With DFT-r2SCAN, we obtain for Sn<sub>4</sub>Pd<sub>5</sub>Ba<sub>2</sub> (space group Fmmm, orthorhombic) a mean Bader charge on barium atoms of 1.33 e, a mean Bader charge on palladium atoms of -0.71 e and a mean Bader charge on tin atoms of 0.22 e.

With r2SCAN+rVV10, we obtain for Ta<sub>2</sub>Rb<sub>3</sub>BS<sub>11</sub> (space group Cc, monoclinic) a mean Bader charge on rubidium atoms of 0.84 e, a mean Bader charge on tantalum atoms of 2.10 e, a mean Bader charge on boron atoms of 1.72 e and a mean Bader charge on sulfur atoms of -0.77 e.

With DFT-r2SCAN, we obtain for Ba<sub>2</sub>PdCmO<sub>6</sub> (space group Fm-3m, cubic) a mean Bader charge on barium atoms of 1.59 e, a mean Bader charge on palladium atoms of 1.48 e, a mean net atomic charge of curium from Bader analysis of 2.22 e and a mean Bader charge on oxygen atoms of -1.15 e.

Calculations on SrZnSb2 (space group Pnma) with r2SCAN+rVV10 yield a mean Bader charge on strontium atoms of 1.40 e, a mean Bader charge on zinc atoms of 0.28 e and a mean Bader charge on antimony atoms of -0.84 e.

Calculations on Ga<sub>10</sub>NiCe<sub>2</sub> (space group I4/mmm, tetragonal) with DFT-r2SCAN yield a mean Bader charge on cerium atoms of 1.42 e, a mean Bader charge on nickel atoms of -0.56 e and a mean Bader charge on gallium atoms of -0.23 e.

With DFT-r2SCAN, we obtain for SnGa<sub>4</sub>Zn<sub>4</sub> (space group C2/m, monoclinic) a mean Bader charge on zinc atoms of 0.05 e, a mean Bader charge on gallium atoms of -0.07 e and a mean Bader charge on tin atoms of 0.10 e.

Calculations on Bi<sub>4</sub>Pd<sub>3</sub>Ce<sub>3</sub> (space group I-43d, cubic) with r2SCAN+rVV10 yield a mean Bader charge on cerium atoms of 1.50 e, a mean Bader charge on palladium atoms of -0.88 e and a mean Bader charge on bismuth atoms of -0.47 e.

Calculations on InMnAc<sub>2</sub>O<sub>6</sub> (space group C2/m, monoclinic) with r2SCAN+U yield a mean Bader charge on manganese atoms of 1.82 e, a mean Bader charge on indium atoms of 1.92 e, a mean Bader charge on actinium atoms of 2.27 e and a mean Bader charge on oxygen atoms of -1.38 e.

With DFT-r2SCAN, we obtain for PdLa<sub>2</sub>Si (space group Amm2, orthorhombic) a mean Bader charge on lanthanum atoms of 1.37 e, a mean Bader charge on palladium atoms of -1.38 e and a mean Bader charge on silicon atoms of -1.37 e.

Calculations on CeFe₂Cl₈ (space group C2/m) with r2SCAN+U+rVV10 yield a mean Bader charge on cerium atoms of 2.18 e, a mean Bader charge on iron atoms of 1.37 e and a mean Bader charge on chlorine atoms of -0.61 e.

Calculations on calcite-type sodium nitrate with DFT-r2SCAN yield a mean Bader charge on sodium atoms of 0.90 e, a mean Bader charge on nitrogen atoms of 0.91 e and a mean Bader charge on oxygen atoms of -0.60 e.

Calculations on TlSrInF6 (space group Imma) with DFT-r2SCAN yield a mean Bader charge on thallium atoms of 0.91 e, a mean Bader charge on strontium atoms of 1.73 e, a mean Bader charge on indium atoms of 2.17 e and a mean Bader charge on fluorine atoms of -0.80 e.